Calculated properties

RPBE on rescaled PBEsol geometries gives the [11-2]-oriented open step edge on the (111) face of cobalt disilicide (fluorite structure, unreconstructed, terrace ending in a whole Si-Co-Si layer, one layer high, from the vicinal (132) surface with terraces 7.5 Å wide, lowest-energy edge termination in PBEsol at midway chemical potentials, whose least coordinated atom is Si with 5 neighbours, with 1 more Si atom per period than the crystal and its terraces would have) (remark: the same calculation in r2SCAN+rVV10 missed its lab check) a formation energy per step period at the center of the chemical potential range bounded by the pure elements of 1219 meV, a step formation energy β per unit length (chemical potentials halfway between the elemental limits) of 184.8 meV/Å, an E<sub>step</sub> per period (Co-rich, μ_Co = μ of pure Co) of 1536 meV and an E<sub>step</sub> per period (Si-rich, μ_Si = μ of pure Si) of 901 meV.